Computed values

low-density non-crystalline InGaZnO₄ (mass density 5.24 g/cm³), O atom (bonded to 2 In, 1 Ga and 1 Zn; 3.87 Å from the defect) at interstitial H (charge +1; as a hydroxyl; nearest metals Zn at 2.4 Å, In at 2.5 Å, In at 2.7 Å, In at 2.7 Å and Zn at 3.6 Å) by DFT-r2SCAN (remark: not checked against measurements; a learned potential made the glass; without the cell's charged background, about 0.2 eV higher per unit of positive charge; with the core hole its sign may differ) → initial-state O 1s core-level shift (CLS) from the mean O binding energy in the defect-free film 0.06 eV, O 1s binding energy shift in the initial-state approximation, relative to the same atom without the defect 0.06 eV